Calculated properties

r2SCAN gives F hopping between interstitial positions in cubic NbC [#225] (highest transition state on the 3D diffusion pathway, F neighbors C ×1 and Nb ×3, host C moved off-lattice, with F dislodging one C and taking its place in the equilibrium geometry) a shortest fluorine-carbon distance of 1.76 angstrom, a shortest fluorine-niobium distance of 2.14 angstrom and a F offset from the closest perfect-lattice C position (a vacancy) of 0.92 angstrom.